When the gas-phase abstraction Rh(EtCp)(CO)2 + F → Rh(cyclo[C(CH2CH2)CHCHCHCH])(CO)2 + HF is calculated with ωB97X-D3(BJ), the partial atomic charge (Hirshfeld) on Rh in product 1 is 0.21 e, the length of the new fluorine–hydrogen bond in the second reaction product is 0.93 Å, the Mayer bond order (MBO) of the newly formed F–H bond in the second product is 0.97 and the q_Hirshfeld(F) in product 2 is -0.22 e.